Calculated properties

| Compound | Symmetry | System | Functional | Result |
|---|---|---|---|---|
| CuLi<sub>2</sub>ClBr<sub>2</sub> | P3m1, no. 156 | - | PET-OMat-S (machine-learned potential) | V/N 19.5 Å^3/atom |
| Cr2As | P4/nmm | +2% biaxial strain in the (001) plane | DFT (LDA) | ε<sub>⊥</sub> (normal to the (001) plane) -1.402 % |